DFT results

Task: estimate the HSE06 hybrid DFT result for Al$_{\mathrm{Sn}}$ in Heusler Ru$_{2}$SnZr (site fraction 1/8).
Answer: electronic DOS in a window of about ±0.4 eV centered on the Fermi energy 0.135 states/eV per atom

Q: What does r²SCAN+SOC give for Sc substituting for Ta in MgTiTa (space group P4/nmm) (1 in 8)?
A: The electronic DOS in a window of about ±0.4 eV centered on the Fermi energy is 0.961 states/eV per atom.

Task: estimate the vdW-DF2 result for V$_{\mathrm{Sr}}^{×}$ in tetragonal IrN$_{2}$Sr$_{2}$ (space group I4/mmm) (calculated in a cell of 25 atoms).
Answer: electronic DOS in a window of about ±0.4 eV centered on the Fermi energy 0.546 states/eV per atom

Task: estimate the GGA-PBEsol result for Cu$_{\mathrm{Ni}}^{×}$ (site 2 of 3) in rhombohedral Cu$_{3}$Ni$_{5}$ (space group R-3m) (calculated in a cell of 32 atoms).
Answer: electronic DOS in a window of about ±0.4 eV centered on the Fermi energy 1.283 states/eV per atom, electron spin polarization in an energy window around E$_{F}$ -34.17 %, total spin magnetic moment of the cell 6.953 Bohr magnetons and largest single-site spin moment (m$_{max}$) 0.400 Bohr magnetons

Task: estimate the AM05 result for monoclinic Co$_{2}$Mg$_{3}$Y$_{4}$ (space group P2/m).
Answer: electronic DOS in a window of about ±0.4 eV centered on the Fermi energy 0.943 states/eV per atom

Task: estimate the r2SCAN meta-GGA result for Hg$_{\mathrm{Zn}}$ (8-fold site) in orthorhombic Ag$_{4}$InSr$_{2}$Zn$_{3}$ (space group C222) (site fraction 1/9).
Answer: electronic DOS in a window of about ±0.4 eV centered on the Fermi energy 0.451 states/eV per atom

Task: estimate the HSE06 hybrid DFT result for tetragonal In$_{5}$Rh$_{2}$Zn (space group P4$_{2}$/m).
Answer: electronic DOS in a window of about ±0.4 eV centered on the Fermi energy 0.270 states/eV per atom

Task: estimate the optB88-vdW result for a neutral Pd vacancy in CaY2Pd (space group P4/mmm) (32-atom cell).
Answer: electronic DOS in a window of about ±0.4 eV centered on the Fermi energy 1.200 states/eV per atom

Task: estimate the GGA-PBEsol result for monoclinic Co$_{4}$Fe$_{2}$Ni$_{2}$Pt (space group C2/m).
Answer: electronic DOS in a window of about ±0.4 eV centered on the Fermi energy 1.103 states/eV per atom, electron spin polarization in an energy window around E$_{F}$ -49.02 %, largest single-site spin moment (m$_{max}$) 2.642 Bohr magnetons and enthalpy of mixing ΔH$_{mix}$ from the C2/m end members Fe$_{2}$PtNi$_{6}$ and Fe$_{2}$PtCo$_{6}$ 5.928 meV per atom

Q: What does HSE03 give for Ti8Ta2Rh (space group P-1)?
A: The electronic DOS in a window of about ±0.4 eV centered on the Fermi energy is 0.923 states/eV per atom.

Task: estimate the HSE06 hybrid DFT result for La substituting for Sc in ScHfPd6 (space group P63/mmc) (1 in 4).
Answer: electronic DOS in a window of about ±0.4 eV centered on the Fermi energy 0.193 states/eV per atom

Q: What does SG4 give for monoclinic Ba$_{3}$Sn$_{2}$Zn$_{2}$ (space group C2/m)?
A: The electronic DOS in a window of about ±0.4 eV centered on the Fermi energy is 0.685 states/eV per atom.